Computed values

* monoclinic HfO2(010) between TiN(001) electrodes, Ti atom (bonded to 1 C at 2.03 Å and 5 N at 2.06 to 2.25 Å; bonded to the added C; in the electrode's outer plane) at C on O's site (2.2 Å into the monoclinic HfO2(010) from the electrode's outer plane) in a stack: PBEsol ΔSCF on r2SCAN geometries (remark: atoms' shifts narrowly missed their lab check; one small model of the interface; the stack has a lower, rebuilt form; includes a wider rearrangement of the stack) Ti 2p BE shift vs. the same atom without the defect 0.14 eV, initial-state contribution to the Ti 2p core-level shift relative to the same atom without the defect -0.05 eV, screening part of the defect-induced Ti 2p core-level shift (same atom, with vs. without the defect) 0.19 eV
* orthorhombic Hf$_{0.5}$Zr$_{0.5}$O$_{2}$ thin film between (111)-oriented TiN electrodes, Ti atom (bonded to 4 N at 2.07 to 2.13 Å and 1 O at 2.19 Å; bonded to the added N; in the electrode's outer plane that the polarization points away from) at N on O's site (1.4 Å outside the electrode's outer plane that the polarization points away from) in a stack: LAK ΔSCF on r2SCAN geometries (remark: atoms' shifts narrowly missed their lab check; one small model of the interface; the stack's own moments are left out) Ti 2p BE shift vs. the same atom without the defect 0.01 eV
* anatase (TiO$_{2}$), fluorine–aluminum defect pair (F$_\text{O}$–Al$_\text{Ti}$), charge 0, atom: Ti with 5 O at 1.83 to 1.98 Å and 1 F at 2.09 Å, 2.1 Å from the defect: HSE06 ΔSCF on r2SCAN geometries (remark: such values missed their lab check, which had only other elements) ΔBE(Ti 2p) vs. defect-free bulk 0.03 eV
* a-HfO$_{2}$/a-SiO$_{2}$ capacitor with TiN(001) top and bottom electrodes and an extra 1.7 O atoms per nm², Ti atom (bonded to 6 N at 1.89 to 2.28 Å; bonded to the added N; in the electrode's outer plane against the amorphous HfO2) at N on O's site (2.0 Å into the amorphous HfO2 from the electrode's outer plane) in a stack: r2SCAN ΔSCF (remark: atoms' shifts narrowly missed their lab check; one small model of the interface) Ti 2p BE shift vs. the same atom without the defect 0.25 eV